DFT results

At the r2SCAN0 level, Ba2Ca7Se3Te6 in Cm, monoclinic (remark: doubtful: it includes the strain energy of another functional's geometry) shows a mixing energy relative to Ca3SeTe2 and Ba3SeTe2 in the P-3m1 structure of 36.37 meV atom⁻¹. According to MS1, Ba8CaSe3Te6 in P31m, trigonal (remark: doubtful: it includes the strain energy of another functional's geometry) has a mixing energy relative to Ca3SeTe2 and Ba3SeTe2 in the P-3m1 structure of 17.02 meV atom⁻¹.